DFT results

Within transition-state theory on r²SCAN+rVV10 (no better than guessing on published processes), the initial uptake of AsH3 with no inhibitor on Ge(100)-(2×1):H with one H per dimer atom versus amorphous SiO2 with 4.1 OH nm⁻² (precursor at 10 Pa) (remark: this method missed its lab check on sticking probabilities; first steps on ideal surfaces, not a film's selectivity; one patch of a glass that a learned potential made; the limits are for a further step that takes 1 s or no time; the slab has a lower form; this approach missed its lab check on selectivity; uptake on H-terminated Ge may be too low) is found to have a lower limit of the log10 uptake rate ratio (H-terminated Ge/SiO2) at 400 °C of 1.8, a lower limit of the log10 uptake rate ratio (H-terminated Ge/SiO2) at 500 °C of 1.6, a lower limit of the log10 uptake rate ratio (H-terminated Ge/SiO2) at 600 °C of 1.5, an upper limit on the base-10 logarithm of the ratio of precursor uptake rates on hydrogen-passivated germanium versus SiO2 at 400 °C of 5.8, an upper limit on the base-10 logarithm of the ratio of precursor uptake rates on hydrogen-passivated germanium versus SiO2 at 500 °C of 5.1 and an upper limit on the base-10 logarithm of the ratio of precursor uptake rates on hydrogen-passivated germanium versus SiO2 at 600 °C of 4.5.